Relaxed structures from a DFT study of interstitial V at the 90° Shockley partial in Si (Fd-3m)

They can include metastable forms and reference structures, such as a clean host or a free molecule. Learned potentials proposed many of the starting structures, and made any amorphous part.

The defect in the dipole's cell (Si576V, charge +3, net moment 3.4 μB), relaxed in r2SCAN:
577
Lattice="18.8602 -18.9094 0.0129 21.0645 18.9094 -0.0214 0 0 15.3992" pbc="T T T"
Si 19.641 -16.149 0.019
Si 21.832 -15.349 0.02
Si 15.073 -12.992 0.013
Si 21.736 -12.99 0.013
Si 17.295 -12.2 0.015
Si 23.923 -12.164 0.012
Si 10.551 -9.85 0.015
Si 17.26 -9.835 0.012
Si 23.896 -9.822 0.008
Si 19.486 -9.054 0.01
Si 19.514 -6.693 0.011
Si 26.125 -6.706 0
Si 28.34 -5.954 0.021
Si 8.262 -5.882 0.009
Si 15.07 -5.896 0.005
Si 21.743 -5.909 0.008
Si 21.838 -3.55 0.009
Si 28.389 -3.612 0.029
Si 15.167 -3.53 0.004
Si 3.685 -2.758 0.02
Si 17.44 -2.757 0.004
Si 24.078 -2.779 0.001
Si 17.736 -0.407 0.013
Si 1.085 0.397 0.03
Si 19.974 0.4 -0.005
Si 20.255 2.749 0.006
Si 34.036 2.705 0.014
Si 7.34 2.788 0.002
Si 13.743 2.893 0.016
Si 29.333 3.537 0.047
Si 15.952 3.604 0.006
Si 22.503 3.55 0.004
Si 36.243 3.556 0.001
Si 16.015 5.939 0.01
Si 22.612 5.908 0.004
Si 29.358 5.917 0.018
Si 18.224 6.71 0.003
Si 24.854 6.684 0.006
Si 31.627 6.658 -0.002
Si 11.643 9.059 -0.009
Si 18.249 9.057 0.005
Si 24.892 9.052 0.003
Si 13.85 9.82 0.024
Si 20.456 9.849 -0.001
Si 27.126 9.833 0.013
Si 20.425 12.206 -0.003
Si 27.105 12.209 0.001
Si 16.025 12.936 -0.009
Si 22.635 12.995 -0.005
Si 22.539 15.355 -0.006
Si 18.113 16.13 -0.008
Si 30.602 -2.901 0.148
Si 3.35 -0.399 0.081
Si 7.631 0.426 0.073
Si 13.831 12.153 0.057
Si 13.349 0.611 0.263
Si 31.159 -0.681 0.681
Si 11.135 0.614 1.255
Si 33.368 -0.594 1.682
Si 11.72 -3.424 1.806
Si 10.577 2.865 1.76
Si 16.328 -16.144 1.944
Si 18.53 -15.343 1.944
Si 18.422 -12.985 1.938
Si 25.022 -12.961 1.923
Si 13.904 -12.25 1.937
Si 20.631 -12.198 1.936
Si 13.893 -9.858 1.93
Si 20.595 -9.841 1.933
Si 27.186 -9.822 1.907
Si 16.133 -9.061 1.939
Si 29.405 -9.101 1.927
Si 9.433 -9.036 1.944
Si 22.805 -9.045 1.934
Si 29.402 -6.781 1.936
Si 16.165 -6.685 1.941
Si 22.831 -6.693 1.933
Si 9.437 -6.632 1.93
Si 18.412 -5.909 1.937
Si 25.05 -5.918 1.925
Si 11.689 -5.823 1.869
Si 25.135 -3.564 1.931
Si 4.836 -3.534 1.949
Si 18.514 -3.544 1.941
Si 33.753 -2.893 1.932
Si 20.765 -2.755 1.932
Si 27.36 -2.813 1.947
Si 14.057 -2.702 1.909
Si 27.613 -0.455 1.89
Si 21.034 -0.402 1.915
Si 23.303 0.4 1.881
Si 37.719 0.407 1.92
Si 23.607 2.747 1.919
Si 4.076 2.76 1.935
Si 16.965 2.755 1.937
Si 32.766 3.396 1.919
Si 19.19 3.547 1.933
Si 25.898 3.502 1.94
Si 6.229 3.606 1.905
Si 12.712 3.728 1.921
Si 32.726 5.811 1.922
Si 19.295 5.903 1.929
Si 25.98 5.879 1.921
Si 12.733 6.035 1.931
Si 14.949 6.736 1.934
Si 21.517 6.7 1.929
Si 8.342 6.764 1.862
Si 28.266 9.045 1.938
Si 14.954 9.064 1.946
Si 21.555 9.06 1.927
Si 17.154 9.845 1.93
Si 23.78 9.848 1.926
Si 17.121 12.189 1.93
Si 23.758 12.213 1.924
Si 19.314 12.987 1.924
Si 25.981 13.009 1.926
Si 19.216 15.338 1.918
Si 21.403 16.143 1.917
Si 21.089 18.502 1.928
Si 31.597 -6.021 2.02
Si 7.061 -2.707 1.956
Si 14.529 -0.374 2.01
Si 4.481 0.413 2.001
Si 16.746 0.4 1.962
Si 30.423 2.636 2.009
Si 28.237 6.645 1.975
Si 31.583 -3.696 2.094
Si 6.793 -0.341 2.107
Si 29.857 0.283 2.385
Si 11.234 -0.343 3.463
Si 34.267 0.348 3.7
Si 9.469 3.68 3.695
Si 26.088 -9.074 3.839
Si 12.777 -9.03 3.847
Si 12.792 -6.63 3.825
Si 24.074 -2.763 3.85
Si 10.661 -2.65 3.754
Si 24.302 -0.41 3.821
Si 36.578 -0.417 3.788
Si 1.107 0.406 3.85
Si 26.521 0.38 3.78
Si 33.992 2.709 3.835
Si 13.684 2.781 3.828
Si 22.516 3.546 3.849
Si 36.217 3.539 3.836
Si 22.625 5.909 3.848
Si 9.448 6.005 3.765
Si 24.87 6.688 3.847
Si 24.91 9.065 3.845
Si 20.417 12.195 3.849
Si 27.149 12.257 3.847
Si 22.624 12.985 3.847
Si 22.522 15.343 3.842
Si 18.114 16.145 3.839
Si 19.647 -16.145 3.87
Si 21.836 -15.343 3.87
Si 15.066 -13.005 3.859
Si 21.732 -12.992 3.862
Si 17.29 -12.211 3.861
Si 23.926 -12.197 3.857
Si 10.549 -9.867 3.862
Si 23.888 -9.853 3.856
Si 17.261 -9.846 3.859
Si 19.487 -9.061 3.858
Si 19.519 -6.7 3.857
Si 26.09 -6.746 3.852
Si 28.305 -6.045 3.854
Si 15.054 -5.87 3.864
Si 21.744 -5.908 3.856
Si 8.325 -5.802 3.864
Si 28.327 -3.737 3.87
Si 21.846 -3.551 3.852
Si 34.821 -3.61 3.884
Si 15.126 -3.493 3.87
Si 8.313 -3.388 3.854
Si 3.66 -2.767 3.865
Si 17.419 -2.744 3.867
Si 3.338 -0.406 3.872
Si 17.721 -0.394 3.922
Si 13.431 0.424 3.902
Si 19.991 0.397 3.875
Si 20.268 2.749 3.855
Si 26.984 2.701 3.882
Si 7.294 2.891 3.857
Si 15.9 3.552 3.857
Si 29.365 5.813 3.904
Si 15.992 5.904 3.859
Si 31.612 6.637 3.854
Si 18.206 6.687 3.853
Si 11.642 6.77 3.852
Si 18.238 9.039 3.851
Si 11.637 9.089 3.86
Si 13.857 9.812 3.877
Si 20.446 9.838 3.852
Si 27.148 9.865 3.857
Si 13.845 12.135 3.911
Si 16.022 12.955 3.862
Si 30.464 -2.883 4.024
Si 29.32 3.403 3.963
Si 7.703 0.601 4.123
Si 29.893 -0.649 4.599
Si 9.906 0.604 5.124
Si 27.673 -0.621 5.543
Si 10.445 2.849 5.628
Si 11.711 -3.435 5.739
Si 33.425 -0.436 5.722
Si 37.701 0.398 5.71
Si 8.356 6.745 5.714
Si 21.105 18.51 5.745
Si 16.3 -16.153 5.788
Si 18.51 -15.355 5.793
Si 18.411 -12.995 5.79
Si 25.021 -12.946 5.796
Si 13.942 -12.202 5.783
Si 20.621 -12.209 5.788
Si 20.584 -9.852 5.786
Si 13.915 -9.827 5.77
Si 27.192 -9.831 5.761
Si 22.793 -9.063 5.78
Si 29.398 -9.068 5.794
Si 9.431 -9.046 5.788
Si 16.15 -9.047 5.781
Si 16.18 -6.679 5.778
Si 22.813 -6.716 5.783
Si 29.396 -6.745 5.803
Si 9.436 -6.645 5.785
Si 31.601 -6.007 5.841
Si 18.424 -5.906 5.781
Si 25.023 -5.95 5.776
Si 11.682 -5.832 5.763
Si 25.081 -3.614 5.781
Si 4.821 -3.55 5.781
Si 18.531 -3.547 5.779
Si 27.289 -2.905 5.774
Si 20.781 -2.752 5.779
Si 33.708 -2.797 5.787
Si 7.031 -2.709 5.771
Si 14.018 -2.696 5.818
Si 21.068 -0.403 5.787
Si 4.319 0.407 5.825
Si 16.59 0.405 5.847
Si 23.307 0.405 5.77
Si 16.953 2.748 5.784
Si 4.077 2.772 5.784
Si 23.598 2.754 5.778
Si 19.186 3.539 5.776
Si 25.869 3.532 5.784
Si 32.861 3.516 5.787
Si 6.237 3.627 5.801
Si 12.658 3.582 5.755
Si 12.701 5.927 5.764
Si 19.294 5.899 5.777
Si 25.973 5.897 5.777
Si 32.786 5.887 5.775
Si 14.914 6.692 5.784
Si 21.52 6.69 5.774
Si 28.23 6.658 5.801
Si 14.938 9.032 5.798
Si 28.262 9.047 5.78
Si 21.556 9.052 5.774
Si 17.145 9.815 5.776
Si 23.781 9.836 5.772
Si 17.124 12.158 5.773
Si 23.754 12.202 5.768
Si 19.309 12.987 5.772
Si 25.975 12.994 5.77
Si 19.219 15.345 5.767
Si 21.408 16.146 5.767
Si 31.584 -3.683 5.898
Si 6.527 -0.375 5.885
Si 14.267 -0.335 5.948
Si 30.641 2.679 5.881
Si 31.25 0.38 6.184
Si 9.814 -0.376 7.309
Si 10.411 -2.683 7.596
Si 24.445 -0.412 7.642
Si 26.759 0.339 7.553
Si 34.522 0.373 7.611
Si 9.466 3.673 7.587
Si 9.44 5.996 7.642
Si 19.637 -16.149 7.72
Si 21.829 -15.349 7.72
Si 15.071 -12.992 7.714
Si 21.735 -12.991 7.714
Si 17.293 -12.2 7.716
Si 23.922 -12.164 7.712
Si 10.551 -9.86 7.715
Si 17.26 -9.835 7.712
Si 23.896 -9.821 7.708
Si 19.486 -9.053 7.711
Si 12.786 -9.05 7.697
Si 26.105 -9.042 7.685
Si 12.815 -6.665 7.674
Si 19.517 -6.691 7.711
Si 26.125 -6.702 7.701
Si 8.262 -5.884 7.709
Si 15.071 -5.896 7.705
Si 21.745 -5.904 7.708
Si 28.337 -5.936 7.723
Si 28.383 -3.591 7.733
Si 34.814 -3.637 7.685
Si 8.187 -3.511 7.698
Si 15.169 -3.53 7.704
Si 21.849 -3.544 7.709
Si 3.684 -2.757 7.72
Si 17.443 -2.757 7.705
Si 24.083 -2.754 7.702
Si 17.744 -0.407 7.713
Si 36.729 -0.412 7.666
Si 1.081 0.397 7.732
Si 19.985 0.397 7.695
Si 20.259 2.748 7.704
Si 27.022 2.698 7.666
Si 34.018 2.707 7.713
Si 7.34 2.788 7.702
Si 13.744 2.893 7.716
Si 29.327 3.44 7.733
Si 22.506 3.546 7.702
Si 15.953 3.603 7.706
Si 36.227 3.553 7.704
Si 29.364 5.835 7.714
Si 16.015 5.939 7.708
Si 22.617 5.905 7.702
Si 31.609 6.649 7.696
Si 11.644 6.74 7.683
Si 18.225 6.71 7.702
Si 24.859 6.682 7.703
Si 24.894 9.049 7.701
Si 11.641 9.063 7.692
Si 18.249 9.058 7.704
Si 13.849 9.82 7.722
Si 20.457 9.849 7.698
Si 27.13 9.827 7.708
Si 20.425 12.206 7.696
Si 27.107 12.204 7.698
Si 16.024 12.937 7.688
Si 22.634 12.995 7.695
Si 22.539 15.355 7.693
Si 18.11 16.133 7.689
Si 3.347 -0.398 7.783
Si 7.631 0.426 7.773
Si 13.83 12.153 7.753
Si 30.596 -2.859 7.852
Si 13.35 0.611 7.963
Si 31.146 -0.619 8.353
Si 11.136 0.614 8.954
Si 33.342 -0.612 9.366
Si 11.721 -3.425 9.505
Si 10.578 2.864 9.459
Si 16.318 -16.146 9.644
Si 18.523 -15.345 9.646
Si 18.419 -12.987 9.639
Si 25.022 -12.961 9.623
Si 13.898 -12.251 9.636
Si 20.629 -12.199 9.637
Si 13.893 -9.859 9.629
Si 20.595 -9.841 9.633
Si 27.185 -9.822 9.607
Si 16.132 -9.061 9.638
Si 29.402 -9.095 9.628
Si 9.432 -9.039 9.64
Si 22.804 -9.044 9.634
Si 29.398 -6.774 9.635
Si 16.166 -6.685 9.641
Si 22.832 -6.693 9.632
Si 9.437 -6.635 9.629
Si 18.413 -5.908 9.637
Si 25.048 -5.912 9.625
Si 11.689 -5.823 9.568
Si 25.139 -3.56 9.627
Si 4.836 -3.535 9.648
Si 18.518 -3.543 9.641
Si 33.754 -2.9 9.627
Si 20.769 -2.752 9.631
Si 14.057 -2.702 9.608
Si 21.051 -0.4 9.617
Si 27.609 -0.43 9.593
Si 23.324 0.393 9.568
Si 37.706 0.404 9.62
Si 23.615 2.743 9.615
Si 4.076 2.76 9.634
Si 16.967 2.755 9.636
Si 32.735 3.393 9.626
Si 19.192 3.546 9.631
Si 25.901 3.502 9.603
Si 6.229 3.606 9.605
Si 12.712 3.728 9.62
Si 32.722 5.807 9.616
Si 19.297 5.902 9.628
Si 25.985 5.876 9.617
Si 12.734 6.035 9.63
Si 28.245 6.637 9.648
Si 14.949 6.735 9.633
Si 21.519 6.699 9.625
Si 8.342 6.765 9.562
Si 28.268 9.036 9.633
Si 14.955 9.063 9.643
Si 21.556 9.059 9.626
Si 17.154 9.845 9.629
Si 23.781 9.846 9.624
Si 17.12 12.189 9.627
Si 23.758 12.212 9.623
Si 19.313 12.988 9.622
Si 25.982 13.007 9.623
Si 19.214 15.339 9.614
Si 21.401 16.143 9.617
Si 21.08 18.502 9.63
Si 31.595 -6.024 9.716
Si 27.354 -2.785 9.657
Si 7.06 -2.708 9.655
Si 14.531 -0.374 9.709
Si 4.48 0.412 9.701
Si 16.749 0.4 9.66
Si 30.389 2.656 9.715
Si 31.585 -3.702 9.773
Si 6.792 -0.342 9.807
Si 29.806 0.355 9.979
Si 11.235 -0.343 11.161
Si 34.243 0.336 11.382
Si 9.47 3.68 11.394
Si 26.089 -9.072 11.539
Si 12.776 -9.03 11.545
Si 26.092 -6.743 11.55
Si 12.792 -6.631 11.524
Si 24.077 -2.759 11.548
Si 10.661 -2.649 11.453
Si 24.308 -0.407 11.527
Si 36.564 -0.421 11.493
Si 1.104 0.405 11.548
Si 26.527 0.386 11.494
Si 33.978 2.699 11.526
Si 13.685 2.781 11.527
Si 22.519 3.545 11.54
Si 36.207 3.533 11.54
Si 22.625 5.909 11.546
Si 9.448 6.004 11.464
Si 31.608 6.638 11.548
Si 24.87 6.687 11.539
Si 24.91 9.064 11.545
Si 27.148 9.865 11.548
Si 20.416 12.195 11.547
Si 27.149 12.257 11.544
Si 22.624 12.985 11.545
Si 22.521 15.342 11.541
Si 18.114 16.144 11.539
Si 19.648 -16.145 11.568
Si 21.836 -15.343 11.569
Si 15.061 -13.011 11.556
Si 21.732 -12.991 11.562
Si 17.286 -12.214 11.561
Si 23.927 -12.195 11.557
Si 10.549 -9.867 11.561
Si 23.889 -9.851 11.555
Si 17.26 -9.848 11.558
Si 19.486 -9.061 11.558
Si 19.519 -6.7 11.557
Si 28.305 -6.034 11.558
Si 15.053 -5.871 11.563
Si 21.745 -5.906 11.555
Si 8.325 -5.802 11.562
Si 28.327 -3.722 11.567
Si 21.849 -3.55 11.552
Si 34.824 -3.615 11.575
Si 15.126 -3.493 11.569
Si 8.313 -3.388 11.553
Si 3.66 -2.768 11.564
Si 17.419 -2.744 11.565
Si 3.336 -0.407 11.571
Si 17.721 -0.394 11.622
Si 13.432 0.424 11.601
Si 19.991 0.397 11.569
Si 20.27 2.749 11.555
Si 26.977 2.711 11.558
Si 7.295 2.89 11.556
Si 29.298 3.442 11.647
Si 15.901 3.552 11.555
Si 29.355 5.838 11.602
Si 15.992 5.905 11.558
Si 18.207 6.687 11.551
Si 11.642 6.769 11.551
Si 18.238 9.039 11.55
Si 11.638 9.088 11.557
Si 13.858 9.808 11.575
Si 20.446 9.838 11.55
Si 13.846 12.13 11.605
Si 16.023 12.951 11.562
Si 30.476 -2.896 11.708
Si 7.704 0.6 11.822
Si 29.956 -0.631 12.158
Si 9.908 0.604 12.823
Si 27.764 -0.583 13.231
Si 10.445 2.848 13.327
Si 11.711 -3.434 13.438
Si 33.45 -0.447 13.441
Si 37.7 0.396 13.407
Si 8.357 6.744 13.413
Si 21.105 18.509 13.445
Si 16.305 -16.154 13.484
Si 18.514 -15.354 13.491
Si 18.413 -12.994 13.488
Si 25.021 -12.947 13.495
Si 13.935 -12.217 13.482
Si 20.623 -12.206 13.488
Si 13.908 -9.836 13.468
Si 20.587 -9.848 13.485
Si 27.193 -9.833 13.459
Si 16.146 -9.054 13.48
Si 22.797 -9.057 13.479
Si 29.4 -9.072 13.492
Si 9.431 -9.042 13.485
Si 29.399 -6.75 13.498
Si 16.176 -6.684 13.477
Si 22.82 -6.707 13.481
Si 9.435 -6.641 13.484
Si 31.606 -6.017 13.538
Si 18.421 -5.91 13.479
Si 25.035 -5.937 13.475
Si 11.683 -5.83 13.462
Si 4.821 -3.55 13.48
Si 25.102 -3.596 13.475
Si 18.527 -3.55 13.479
Si 27.316 -2.873 13.486
Si 20.777 -2.755 13.476
Si 33.714 -2.812 13.486
Si 7.031 -2.709 13.47
Si 14.018 -2.696 13.517
Si 21.054 -0.405 13.489
Si 4.32 0.407 13.522
Si 16.587 0.406 13.545
Si 23.289 0.411 13.454
Si 16.952 2.749 13.484
Si 4.079 2.771 13.483
Si 23.59 2.759 13.479
Si 19.186 3.54 13.475
Si 25.864 3.535 13.457
Si 32.857 3.485 13.498
Si 6.238 3.627 13.5
Si 12.658 3.581 13.453
Si 12.702 5.926 13.462
Si 19.293 5.9 13.476
Si 25.965 5.903 13.48
Si 32.77 5.87 13.47
Si 14.915 6.692 13.483
Si 21.519 6.691 13.471
Si 28.215 6.682 13.486
Si 14.938 9.032 13.498
Si 21.555 9.052 13.473
Si 28.257 9.067 13.482
Si 17.145 9.814 13.476
Si 23.78 9.836 13.471
Si 17.124 12.157 13.473
Si 23.753 12.202 13.468
Si 19.31 12.985 13.471
Si 25.975 12.994 13.469
Si 19.219 15.343 13.466
Si 21.408 16.145 13.467
Si 31.589 -3.695 13.583
Si 6.528 -0.375 13.584
Si 14.265 -0.335 13.647
Si 30.591 2.682 13.554
Si 31.241 0.347 13.828
Si 9.814 -0.375 15.009
Si 10.411 -2.682 15.296
Si 24.379 -0.432 15.341
Si 26.688 0.332 15.256
Si 34.537 0.378 15.32
Si 9.466 3.673 15.286
Si 9.44 5.995 15.341
Si 12.789 -9.049 15.396
Si 26.105 -9.045 15.384
Si 12.814 -6.664 15.373
Si 34.815 -3.637 15.391
Si 8.187 -3.509 15.398
Si 36.742 -0.416 15.37
V 29.182 1.012 15.383
Si 26.986 2.724 15.374
Si 11.646 6.737 15.382
